{"compound": "ScS", "space_group": "P63/mmc", "system": "(10-10) surface, 6.1 Å film", "method": "r2SCAN meta-GGA", "average nearest-neighbor distance ⟨d_NN⟩ [Å]": 2.573, "vertical distance between the film's topmost and bottommost nuclei [Å]": 5.152, "shortest interatomic distance d_min [Å]": 2.572}